First-principles data

compound & symmetry & case & method & remark & result \\
\hline
an extra Cu atom in amorphous SiO2 & - & mean over cells' lowest sites & HSE06 on r2SCAN geometries & not checked against measurements; a learned potential made the glass & (+2/+1) defect level above the top of the valence band 1.06 eV; (+1/−1) defect level above the top of the valence band 5.30 eV \\
MgAl2O4 spinel & Fd-3m & Fe on Mg's site & DD-RSH-CAM & less sure for a partly filled d or f shell; the host's gap may be too wide; this method missed its lab check & (+1/0) defect level above the top of the valence band 5.05 eV; (+1/0) defect level below the bottom of the conduction band 4.19 eV \\
Pt_Mo in free-standing monolayer 2H-MoTe$_2$ & - & - & dielectric-dependent range-separated hybrid r2SCAN & the defect holds the carrier little better than the perfect sheet does; a charge is only barely stable; such values missed their lab check & (−1/−2) defect level above the top of the valence band 1.77 eV; (−1/−2) defect level below the bottom of the conduction band 0.13 eV; vacuum-referenced (-1/-2) charge transition level -3.63 eV \\
SH on Se's site in free-standing monolayer InSe & - & - & HSE06 & such values missed their lab check & (+1/−1) defect level above the top of the valence band 1.68 eV; (+1/−1) defect level below the bottom of the conduction band 0.58 eV; vacuum-referenced (+1/-1) charge transition level -4.75 eV \\
InGaZnO$_4$ & P2/m & point defect Zn$_{\mathrm{Ga}}$, with its cations ordered, net spin 1 μB at charge 0 and 0 μB at charge -1 & HISS & this method missed its lab check & (0/−1) defect level above the top of the valence band 1.15 eV; (0/−1) defect level below the bottom of the conduction band 2.90 eV \\
ferroelectric LiTaO$_3$ & - & point defect Si$_{\mathrm{Ta}}$ & G₀W₀@r2SCAN + r2SCAN relaxation energies & the host's gap is unsure; the carriers probably lie mostly on the host's atoms; not converged with the cell's size; not checked against measurements & (+3/−1) defect level above the top of the valence band 1.47 eV \\
Si & - & nearest-neighbor Sn$_{\mathrm{Si}}$–Si$_{\mathrm{i}}$ pair, net spin 0 μB at charge +2 and 1 μB at charge +1 & r2SCAN & one charge is never the lowest (negative U); this method missed its lab check & (+2/+1) defect level above the top of the valence band 0.46 eV; (+2/+1) defect level below the bottom of the conduction band 0.31 eV \\
rutile MgF$_2$ & P4$_2$/mnm & point defect Si$_{\mathrm{F}}$ & r2SCAN with HSE06 band edges & a charge may not be stable; an unsure finite-size correction; the host's gap may be too narrow & (−2/−3) defect level above the top of the valence band 9.31 eV; (−2/−3) defect level below the bottom of the conduction band 0.16 eV \\
monoclinic HfO2 & P21/c & Rh on Hf's site, net spin 0 μB at charge -3 and 1 μB at charge -4, in a metastable form at charge -3 & HISS & one charge is never the lowest (negative U); this method missed its lab check & (−3/−4) defect level above the top of the valence band 5.50 eV; (−3/−4) defect level below the bottom of the conduction band 1.07 eV \\
HfZrO4 & P21 & P on Zr's site, an ordered alloy & DD-RSH-CAM & this method missed its lab check & (+1/−1) defect level above the top of the valence band 4.10 eV; (+1/−1) defect level below the bottom of the conduction band 2.64 eV \\
inverse spinel Zn$_2$SnO$_4$ & P4$_1$22 & point defect Ge$_{\mathrm{Zn}}$, on the 4a site with 6 O neighbours at a mean 2.13 Å & HSE06 + a hydrogenic model with r2SCAN's band mass & a lower state may be missing; the host's gap may be too narrow & (+2/+1) defect level above the top of the valence band 3.22 eV; (+2/+1) defect level below the bottom of the conduction band 0.11 eV; (+1/0) defect level above the top of the valence band 3.30 eV; (+1/0) defect level below the bottom of the conduction band 0.03 eV \\
rhombohedral Bi$_2$Te$_3$ & R-3m & point defect Cr$_{\mathrm{i}}$ & HSE06 & a lower state may be missing; spin-orbit coupling matters here, and is left out; less sure for a partly filled d or f shell; this method missed its lab check & (+2/+1) defect level above the top of the valence band 0.46 eV; (+2/+1) defect level below the bottom of the conduction band 0.37 eV \\
ZrO2 & Pca21 & Be on Zr's site & r2SCAN with HSE06 band edges & the host's gap may be too narrow; the carriers probably lie mostly on the host's atoms & (0/−2) defect level above the top of the valence band 1.50 eV; (0/−2) defect level below the bottom of the conduction band 3.99 eV \\
In_S in free-standing monolayer 2H-WS$_2$ & - & - & HSE06 & such values missed their lab check & (+1/0) defect level above the top of the valence band 0.85 eV; (+1/0) defect level below the bottom of the conduction band 1.51 eV; vacuum-referenced (+1/0) charge transition level -5.26 eV; (0/−1) defect level above the top of the valence band 1.93 eV; (0/−1) defect level below the bottom of the conduction band 0.43 eV; vacuum-referenced (0/-1) charge transition level -4.18 eV \\
bixbyite In2O3 & Ia-3 & N on O's site, in its lowest form at each charge & DD-r2SCAN & not checked against measurements & (0/−1) defect level above the top of the valence band 2.56 eV; pressure coefficient of ε(0/-1) − E$_V$ 5 meV/GPa; pressure coefficient of the energy separation from the (0/-1) level up to the CBM 31 meV/GPa \\
in-layer selenium interstitial in freestanding single-layer 2H-WSe$_2$ biaxially stretched by 4% & - & - & rev-vdW-DF2 & such values missed their lab check & (+2/+1) defect level above the top of the valence band -0.50 eV; (+2/+1) defect level below the bottom of the conduction band 1.59 eV; vacuum-referenced (+2/+1) charge transition level -5.92 eV \\
an adatom of Se on free-standing monolayer 1T-SnSe2 & - & - & r2SCAN+rVV10 + SOC & such values missed their lab check & (+2/0) defect level above the top of the valence band 0.07 eV; (+2/0) defect level below the bottom of the conduction band 1.01 eV; vacuum-referenced (+2/0) charge transition level -6.23 eV \\
monoclinic As2Se3 & P21/c & Mg on As's site, on the 4e site with 3 Se neighbours at a mean 2.42 Å & DD-RSH-CAM & this method missed its lab check & (+1/−1) defect level above the top of the valence band 0.74 eV; (+1/−1) defect level below the bottom of the conduction band 1.44 eV \\
Sb at the Sn site of monolayer SnS in its puckered, phosphorene-type phase (free-standing) & - & - & r2SCAN+rVV10 & one charge is never the lowest in HSE06 (negative U); such values missed their lab check & (+1/0) defect level above the top of the valence band 1.33 eV; (+1/0) defect level below the bottom of the conduction band 0.54 eV; vacuum-referenced (+1/0) charge transition level -3.62 eV; (0/−1) defect level above the top of the valence band 1.20 eV; (0/−1) defect level below the bottom of the conduction band 0.67 eV; vacuum-referenced (0/-1) charge transition level -3.75 eV \\
AlN & - & point defect Ag$_{\mathrm{Al}}$ & HSE06 & less sure for a partly filled d or f shell; the host's gap may be too narrow & (+1/0) defect level above the top of the valence band 1.01 eV; (+1/0) defect level below the bottom of the conduction band 4.59 eV; (0/−1) defect level above the top of the valence band 1.66 eV; (0/−1) defect level below the bottom of the conduction band 3.93 eV; (−1/−2) defect level above the top of the valence band 2.48 eV; (−1/−2) defect level below the bottom of the conduction band 3.12 eV \\
orthorhombic GeSe & - & point defect Mg$_{\mathrm{Ge}}$ & r2SCAN+rVV10 with HSE06 band edges & a charge may not be stable; the carriers may be the host's own & (0/−2) defect level above the top of the valence band 1.34 eV; (0/−2) defect level below the bottom of the conduction band 0.01 eV \\
low quartz (SiO$_2$) & - & point defect Pd$_{\mathrm{Si}}$, net spin 1 μB at charge -1 and 0 μB at charge -2, in a metastable form at charge -2 & HSE06 & a lower state was found & (−1/−2) defect level above the top of the valence band 5.18 eV; (−1/−2) defect level below the bottom of the conduction band 2.64 eV \\
(Cl_S)_2 complex on adjacent sites across the thickness of a free-standing 2H-MoS$_2$ single layer & - & - & rev-vdW-DF2 & such values missed their lab check & (+2/+1) defect level above the top of the valence band 0.14 eV; (+2/+1) defect level below the bottom of the conduction band 1.59 eV; vacuum-referenced (+2/+1) charge transition level -6.02 eV; (+1/0) defect level above the top of the valence band 1.03 eV; (+1/0) defect level below the bottom of the conduction band 0.70 eV; vacuum-referenced (+1/0) charge transition level -5.13 eV \\
oxygen atom replacing tellurium in a free-standing GaTe monolayer & - & - & r2SCAN+rVV10 & depends on the cell's size; such values missed their lab check & (0/−1) defect level above the top of the valence band 1.93 eV; (0/−1) defect level below the bottom of the conduction band -0.09 eV; vacuum-referenced (0/-1) charge transition level -3.60 eV \\